DD-PBE0 on HSE06 geometries run on gallium nitride GaN, (Mg_Ga + V_N) complex, charge +1, spin 1/2, about Cs symmetry (remark: this charge is never the stable one) finished: net unpaired spin on all gallium atoms combined = 0.54 electrons, net unpaired spin on all magnesium atoms combined = 0.12 electrons, net unpaired spin on all nitrogen atoms combined = 0.34 electrons
PBEsol on HSE06 geometries run on beta-Ga2O3 in #12, (N_O + V_Ga) complex, charge -1, spin 1/2, on the Ga site with 4 O at a mean 1.84 Å and the O site with 3 Ga at a mean 1.87 Å, about C1 symmetry (remark: this charge is never the stable one) finished: net unpaired spin on all gallium atoms combined = 0.04 electrons, net unpaired spin on all nitrogen atoms combined = 0.60 electrons, net unpaired spin on all oxygen atoms combined = 0.36 electrons
DD-PBE0 on HSE06 geometries run on indium gallium zinc oxide InGaZnO4 in #10, (W_In + V_Zn) complex, Ga and Zn ordered in rows, charge +2, spin 1/2, on the In site with 6 O at a mean 2.19 Å, about C1 symmetry (remark: not fully relaxed) finished: net unpaired spin on all gallium atoms combined = -0.01 electrons, net unpaired spin on all indium atoms combined = 0.00 electrons, net unpaired spin on all oxygen atoms combined = 1.01 electrons, net unpaired spin on all tungsten atoms combined = 0.00 electrons, net unpaired spin on all zinc atoms combined = 0.00 electrons
PBEsol on HSE06 geometries run on gallium phosphide GaP, P_i defect, charge 0, spin 1/2, about Cs symmetry finished: net unpaired spin on all gallium atoms combined = 0.17 electrons, net unpaired spin on all phosphorus atoms combined = 0.83 electrons
PBEsol on HSE06 geometries run on Si, (Ga_Si + V_Si) complex, charge 0, spin 1/2, about Cs symmetry finished: net unpaired spin on all gallium atoms combined = 0.01 electrons, net unpaired spin on all silicon atoms combined = 0.99 electrons
r²SCAN on HSE06 geometries run on alpha-quartz SiO2 in P3221, Ga on Si's site next to P on Si's site, charge -1, spin 1/2, about C1 symmetry (remark: this charge is never the stable one) finished: net unpaired spin on all gallium atoms combined = 0.00 electrons, net unpaired spin on all oxygen atoms combined = 0.46 electrons, net unpaired spin on all phosphorus atoms combined = 0.52 electrons, net unpaired spin on all silicon atoms combined = 0.01 electrons
DD-PBE0 on HSE06 geometries run on β-Si3N4 in #176, Ga_Si defect, charge 0, spin 1/2, about Cs symmetry finished: net unpaired spin on all gallium atoms combined = -0.01 electrons, net unpaired spin on all nitrogen atoms combined = 1.01 electrons, net unpaired spin on all silicon atoms combined = 0.00 electrons